Computed values

## Pd3Au3Ag3InSn5 (space group R3)
hybrid DFT (HSE06) results
density of states within about 0.4 eV of the Fermi level: 0.230 states/eV per atom